Computed values

elpasolite K2NaScF6 [Fm-3m] by r²SCAN -> average net Bader charge per K atom 0.91 e, average net Bader charge per Na atom 0.90 e, average net Bader charge per Sc atom 2.22 e, average net Bader charge per F atom -0.82 e
Ba6PdPtIn [P312] by r²SCAN -> C11 30.0 GPa, C12 14.3 GPa, C13 12.6 GPa, C33 23.5 GPa, C44 8.3 GPa, C15 -2.7 GPa
AuNiTi [I4mm] by r²SCAN -> ω_p 3.85 eV, √⟨v_F²⟩ 4.49 ×10⁵ m/s, ρ·λ 15.8 ×10⁻¹⁶ Ω m², ħω_p,min 2.69 eV, maximum Drude plasma frequency 4.31 eV, figure of merit ρλ along the optimal transport axis 13.4 ×10⁻¹⁶ Ω m²
Zn3Ag9Ba [C2/m] by r²SCAN -> ρ × λ (worst axis) 15.8 ×10⁻¹⁶ Ω m²
Ir4MgBa2Si4 [Cmcm] by r²SCAN -> 5p orbital population per Ba atom (occupied states) 6.0, DOS-weighted average of E − E_F over occupied Ba 5p states -13.10 eV, 5d orbital population per Ir atom (occupied states) 8.2, DOS-weighted average of E − E_F over occupied Ir 5d states -3.03 eV, 3p orbital population per Si atom (occupied states) 3.0, DOS-weighted average of E − E_F over occupied Si 3p states -3.52 eV
CrAsTe [P213] by r²SCAN -> n-type DOS effective mass 2.5 m_0, effective density of states for electrons at T = 300 K 9.9e+19 cm^-3, energy difference from the first conduction band to the next with the same spin 0.00 eV, energy separation to the opposite-spin conduction band minimum 0.49 eV, m_h* 0.35 m_0, hole density-of-states effective mass 1.2 m_0
Ba3Pb2BiO9 [P-1] by r²SCAN -> ρ × λ (worst axis) 62.1 ×10⁻¹⁶ Ω m²
AuCuRbCl6 [P1] by HSE06 -> theoretical VBM–CBM gap 2.63 eV
Al3Sr4Si [Pmm2] by r²SCAN -> Fermi-level DOS projected onto Sr 4d orbitals (per eV per Sr atom) 0.56, Fermi-level DOS projected onto Al 3p orbitals (per eV per Al atom) 0.84, Fermi-level DOS projected onto Si 3p orbitals (per eV per Si atom) 0.30
InPd2F8 [C2/m] by r2SCAN+rVV10 -> Fermi-level DOS projected onto Pd 4d orbitals (per eV per Pd atom) 0.42, Fermi-level DOS projected onto In 5s orbitals (per eV per In atom) 0.003, Fermi-level DOS projected onto In 5p orbitals (per eV per In atom) 0.001, Fermi-level DOS projected onto F 2p orbitals (per eV per F atom) 0.033
Pd2Mo3N [P4_132] by r²SCAN (remark: metallic, and in good metals electrons carry most of the heat) -> carrier thermal conductivity at 300 K according to the Wiedemann–Franz law 6.7 W m-1 K-1, Pugh's ductility index (B/G) 2.19, longitudinal speed of sound 6.55 km/s, shear wave velocity 3.49 km/s, mean sound speed 3.90 km/s, T_Debye 491 K, minimal lattice thermal conductivity (k_min) 1.3 W m-1 K-1
Au3Cu2La3 [Cmcm] by r²SCAN -> unscreened intraband plasma energy 3.01 eV, lowest principal unscreened plasma frequency 2.48 eV, lowest plasmon excitation energy 11.65 eV, −ε_1/ε_2 at 633 nm 0.68, fraction of incident sunlight absorbed by an opaque specimen 37 %, visible light transmission (VLT) through a 10 nm film 40 %
Ce3PuO8 [R-3m] by r²SCAN -> minimum Pu–O interatomic distance 2.34 Å, minimum Ce–O interatomic distance 2.35 Å
Bi2MnS4 [Fd-3m] by r2SCAN+rVV10 -> G 20.0 GPa, Young's modulus 54.2 GPa, Poisson's ratio 0.36, ρ 5.64 g/cm^3, bulk modulus under hydrostatic loading 64.0 GPa, A^U 0.15
GaMgAg2S4 [I-4] by r²SCAN -> minimum Ga–S interatomic distance 2.28 Å, minimum Mg–S interatomic distance 2.45 Å, minimum Ag–S interatomic distance 2.51 Å
Pt3RhTa [C2/c] by r²SCAN -> real part of the dielectric constant at a wavelength of 633 nm 3.8, imaginary part of the relative permittivity at 633 nm 26